Calculated properties

Within r²SCAN molecular dynamics, the recoil ejection of N from the surface of initially bare Mo(110), then modified (added N: 3.6 per nm²) (kick along the outward normal to the N atom, which has 3 N-Mo bonds to the surface and is outermost, 0.84 nm² cell at 0 K, one trajectory after a recoil of 7.295 eV) is found to have a magnetic moment from the spin density inside the N's atomic spheres at a simulation time of 5.59 fs of 0.00 Bohr magnetons, a magnetic moment from the spin density inside the N's atomic spheres at a simulation time of 12.78 fs of 0.81 Bohr magnetons, a magnetic moment from the spin density inside the N's atomic spheres at a simulation time of 24.02 fs of 1.54 Bohr magnetons, a magnetic moment from the spin density inside the N's atomic spheres at a simulation time of 40.22 fs of 1.77 Bohr magnetons and a magnetic moment from the spin density inside the N's atomic spheres at a simulation time of 59.87 fs of 1.87 Bohr magnetons.